First-principles data

| Compound | Method | Valence offset (film less substrate) [eV] | Conduction offset (film less substrate) [eV] |
|---|---|---|---|
| IrAs3 (110) [Im-3] deposited on TiPtSn (110) [F-43m] | r²SCAN+rVV10 with HSE06 band edges | 0.781 | 0.304 |